First-principles data

Crystal  Theory  W-N distance (new bond in the first product) [Å]  W-N Mayer bond order (new bond in the first product)  Hirshfeld charge on the W in the first product [e]  H-H distance (new bond in the second product) [Å]  H-H Mayer bond order (new bond in the second product)
gas-phase protolysis WH2Cp2 + HN(CH3)2 → WH(N(CH3)2)Cp2 + H2  ωB97X-D3(BJ)  2.06  0.94  0.32  0.76  1.00